{"compound": "Rb2Ca2(SO4)3", "space_group": "P2_13, #198", "method": "DFT (r2SCAN)", "density [g/cm³]": 3.00}
{"compound": "YSc11", "space_group": "P6/mmm, #191", "method": "DFT (r2SCAN)", "density [g/cm³]": 3.12}
{"compound": "Ba3GeSe4", "space_group": "Pmn21", "method": "r²SCAN+rVV10", "density [g/cm³]": 4.86}
{"compound": "Ti3TaN2", "space_group": "Cmcm, #63", "method": "DFT (r2SCAN)", "density [g/cm³]": 7.76}
{"compound": "Hg2InCl", "space_group": "Cmcm", "method": "r²SCAN+rVV10", "remark": "elastically unstable", "density [g/cm³]": 8.57}
{"compound": "La2CuGa7", "space_group": "P-4m2, #115", "method": "DFT (r2SCAN)", "density [g/cm³]": 7.01}
{"compound": "La2BiF11", "space_group": "Ibam, #72", "method": "DFT (r2SCAN)", "density [g/cm³]": 4.65}
{"compound": "Sr2Pd4Sb3As", "space_group": "P-4m2, #115", "method": "DFT (r2SCAN)", "density [g/cm³]": 7.63}